Simulation summary

According to r2SCAN, an Al dopant on a Ge site (Al_Ge) (4-fold site) in orthorhombic ordered CaPd2Sn0.5Ge1.5 in C222, orthorhombic (site fraction 1/9) has a lattice constant a of 6.050 Å, a lattice constant b of 6.055 Å, a lattice constant c of 10.65 Å, a mean distance from the doped site to its 4 nearest neighbours of 2.630 Å and a change in volume per atom of -0.225 %.
At the HSE06 level, tetragonal AgGa2Se4 in I-4, tetragonal (remark: doubtful: it relaxed to a cell whose proportions differ from the given one's by over 8%) shows a density of states within about 0.4 eV of the Fermi level of 0.502 states/eV per atom.
At the PBEsol level, a Hf dopant on a Nb site (Hf_Nb) (site 2 of 2) in rhombohedral Ta2Nb2TiC5 in R3m, rhombohedral (site fraction 1/8) shows a substitution energy of -0.7 eV.
According to PBEsol, a neutral In-on-Sn antisite defect (In_Sn) in tetragonal In9Sn2Bi in P4/mmm, tetragonal (24-atom supercell, elemental reference states) has a formation energy of 0.0 eV.
At the r2SCAN level, a neutral Ag-on-Co antisite defect (Ag_Co) in cubic TaCo4Ag in F-43m, cubic (24-atom supercell) shows a density of states within about 0.4 eV of the Fermi level of 0.844 states/eV per atom, a spin polarisation near the Fermi level of -46.11 % and a largest spin moment on one atom of 1.751 μB.
According to PBEsol, monoclinic ordered Hg0.75Cd0.25Se0.375S0.125Te0.5 in Pm, monoclinic has a volume of 31 Å³ per atom.
According to PBEsol, Ir substituting for Co in Ti4Co in I4/m (1 in 5) has a density of states within about 0.4 eV of the Fermi level of 1.292 states/eV per atom.
At the HSE06 level, a (100) film of Ba2TaAs3 (thickness ≈ 13 Å, indices referred to the ordered cell) (remark: doubtful: this k-mesh is coarse for a metal) shows a work function of 2.2 eV.
At the r2SCAN level, a (10-10) film of K2AlF6 (thickness t ≈ 10 Å (ordered-cell indices), Cs substitution at the outermost K sites) shows a density of states within about 0.2 eV of the Fermi level of 1.503 states/eV per atom.
At the HSE12s level, tetragonal SrIrCoB2(100) surface in I-4m2, tetragonal (5.6 Å slab) shows a theoretical band gap of 0.0 eV.
At the r2SCAN0 level, monoclinic ordered Sr0.5Ca0.5SnTe2 in P2/m, monoclinic shows a theoretical widest gap near the Fermi level of 2.413 eV and a theoretical gap between filled and empty levels of 2.413 eV.
According to r2SCAN, a (10-10) film of FeCo4Pt (roughly 10 angstroms thick) has a net magnetic moment of 1.8 μB per atom.
According to r2SCAN, a Mo dopant on a vanadium site (Mo_V) (12-fold site) in tetragonal V5Sb4 in I4/m, tetragonal (site fraction 1/15) has a density of states within about 0.4 eV of the Fermi level of 0.676 states/eV per atom.
According to r2SCAN, a neutral vacant Zr site (Va_Zr) (site 3 of 3) in rhombohedral Hf2Zr5C7 in R-3m, rhombohedral (42-atom supercell) has a density of states within about 0.4 eV of the Fermi level of 0.264 states/eV per atom.
According to HSE06, Na2TlSbI6 in R3 has a theoretical widest gap near the Fermi level of 2.500 eV and a theoretical gap between filled and empty levels of 2.500 eV.
According to r2SCAN, trigonal Sr3Cu2Zn2Sb4 in P-3m1, trigonal has a lattice constant a of 4.518 Å and a lattice constant c of 16.55 Å.
At the LDA level, δ-Pd2Al3 in P-3m1, trigonal (remark: doubtful: it includes the strain energy of another functional's geometry) shows a formation energy of -0.8 eV per atom.
According to r2SCAN+rVV10, Ni substituting for Fe in MnFeCo2 in P4/mmm (25% Ni) has a density of states within about 0.4 eV of the Fermi level of 0.545 states/eV per atom, a spin polarisation near the Fermi level of -14.27 %, a net spin moment of the cell of 35.4 μB and a largest spin moment on one atom of 3.247 μB.
According to PBEsol, Cd substituting for Zr in Co2ZrSi2 in I4/mmm (1 in 5) has a substitution energy of 3.6 eV.
According to SevenNet-0 (machine-learned potential), a neutral H interstitial in UCu2P2O10 in C2/m (30-atom cell, from the pure elements) has a formation energy of -1.0 eV.
According to PBEsol, tetragonal YScCu in I4mm, tetragonal has a lowest optical phonon at the zone centre (negative if imaginary) of 112.8 cm⁻¹.
According to r2SCAN, a neutral vacant S site (Va_S) (4-fold site) in triclinic CuSbS2 in P-1, triclinic (32-atom supercell) has a mean outward shift of the defect site's first shell of neighbours of -0.027 Å and a largest shift of a host atom of 0.671 Å.
According to r2SCAN, a W dopant on a Cu site (W_Cu) in cubic Cu3AsS4 in P-43m, cubic (site fraction 1/12) has a mean distance from the doped site to its 4 nearest neighbours of 2.225 Å and a change in volume per atom of 4.555 %.
At the optB86b-vdW level, orthorhombic ordered Mg0.2Hg0.8S0.2Te0.8 in Imm2, orthorhombic shows a theoretical band gap of 0.0 eV.